r²SCAN-D4/SMD//B3LYP-D4 run on Ga–O bond cleavage in the gallium silicate cluster model [Ga(OH)3–OSi(OH)3]⁻ by aqueous HF, 3 additional explicit waters, etchant concentration 1 mol L⁻¹, via initial coordination of the entering ligand to the metal, not the lowest route located (remark: this method missed its lab check; the metal has fewer neighbors than in many solids, so may react far more easily than its film; the metal may hold too few waters; ωB97M-V's barriers on metals are below measured ones; forms with a further bridge, which can be much lower, were left out) finished: Gibbs energy barrier at 25 °C (largest rise from the reactants or any minimum reached first) = 46.0 kJ/mol
LC-ωPBE-D3(BJ)/SMD//B3LYP-D4 run on Si–Ge bond cleavage in SiH2(GeH3)-GeH3 (a cluster model of SiGe) by HF2⁻ in aqueous solution, explicit solvation by 2 further H2O, 1 mol dm⁻³ etchant, by an associative mechanism (remark: this method missed its lab check; ωB97M-V's barriers for Ge and SiGe are far above those from measured etch rates) finished: Gibbs energy barrier at 25 °C (largest rise from the reactants or any minimum reached first) = 102.0 kJ/mol, log10 of the Eyring rate per bond in s⁻¹ (25 °C, 1 mol/L of etchant) = -5.1
ωB97M-V/C-PCM//B3LYP-D4 run on F⁻-induced Si–Ge bond scission in the SiGe model cluster Si(GeH3)(OH)2-GeH3 in water, no added explicit water, 1 mol L⁻¹ etchant, associative reaction path (remark: this method missed its lab check; with so few waters the barrier may be far off; ωB97M-V's barriers for Ge and SiGe are far above those from measured etch rates) finished: Gibbs energy barrier at 25 °C (largest rise from the reactants or any minimum reached first) = 18.0 kJ/mol, log10 of the Eyring rate per bond in s⁻¹ (25 °C, 1 mol/L of etchant) = 9.6
ωB97M-V/C-PCM//B3LYP-D4 run on the aqueous cleavage of the Si-N bond of Si(NHSiH3)(OH)2-NHSiH3 (a cluster model of silicon nitride) by HF with H3PO4, 3 further explicit waters, etchant at 1 mol/L, its parts already together, associative path (remark: this method missed its lab check; ωB97M-V's Si-N barriers are far below those from measured etch rates) finished: Gibbs energy barrier at 25 °C (largest rise from the reactants or any minimum reached first) = 38.9 kJ/mol, log10 of the Eyring rate per bond in s⁻¹ (25 °C, 1 mol/L of preassociated etchant) = 6.0
ωB97M-V/SMD//B3LYP-D4 run on reaction of the F⁻ anion with the silicon nitride model compound SiF3-N(SiH3)2 to break the Si–N bond under aqueous conditions, explicit solvation by 6 further H2O, 1 mol dm⁻³ etchant, by an associative mechanism (remark: this method missed its lab check; ωB97M-V's Si-N barriers are far below those from measured etch rates) finished: Gibbs energy barrier at 25 °C (largest rise from the reactants or any minimum reached first) = 49.0 kJ/mol, log10 of the Eyring rate per bond in s⁻¹ (25 °C, 1 mol/L of etchant) = 4.2
PBE0-D3(BJ)/SMD//B3LYP-D4 run on F⁻-induced Si–O bond scission in the SiO2 model cluster Si(OH)2F-OSiH3 in water, no added explicit water, 1 mol L⁻¹ etchant, associative reaction path (remark: this method missed its lab check; with so few waters the barrier may be far off) finished: Gibbs energy barrier at 25 °C (largest rise from the reactants or any minimum reached first) = 65.2 kJ/mol, log10 of the Eyring rate per bond in s⁻¹ (25 °C, 1 mol/L of etchant) = 1.4
DLPNO-CCSD(T)/CBS//B3LYP-D4 plus ωB97M-V/SMD solvation run on reaction of aqueous OH⁻ with Si(SiH3)3-Cl (a cluster model of Si after halogen etching) that breaks the Si-Cl bond, 3 additional explicit water molecules, 1 M etchant, direct pathway without adduct formation (remark: this method missed its lab check) finished: Gibbs energy barrier at 25 °C (largest rise from the reactants or any minimum reached first) = 44.1 kJ/mol, log10 of the Eyring rate per bond in s⁻¹ (25 °C, 1 mol/L of etchant) = 5.1
ωB97M-V/SMD//B3LYP-D4 run on aqueous-phase reaction SiH3-SiH3 + OH⁻ (Si–Si cleavage, Si cluster model), explicit solvation by 2 further H2O, 1 mol dm⁻³ etchant, by an associative mechanism (remark: this method missed its lab check) finished: Gibbs energy barrier at 25 °C (largest rise from the reactants or any minimum reached first) = 37.6 kJ/mol, log10 of the Eyring rate per bond in s⁻¹ (25 °C, 1 mol/L of etchant) = 6.2, log10 of the second-order Eyring rate constant per bond in L mol⁻¹ s⁻¹ (25 °C, dilute limit) = 6.2